Relaxed structures from a DFT study of the gas-phase protolysis WCl6 + H2O2 → W(OOH)Cl5 + HCl

They can include metastable forms and fragments. Learned potentials proposed many of the starting structures.

A free molecule (5 Cl, 1 H, 2 O and 1 W atoms, singlet), relaxed in ωB97X-D3(BJ):
9
pbc="F F F"
W 0.447 0.182 0.44
Cl -1.885 -0.143 0.601
Cl 0.104 2.388 -0.068
Cl 0.793 -1.971 1.13
Cl 2.661 0.438 0.105
Cl 0.368 0.776 2.631
O 0.118 -0.337 -1.29
O -0.923 -0.693 -2.093
H -1.683 -0.641 -1.456
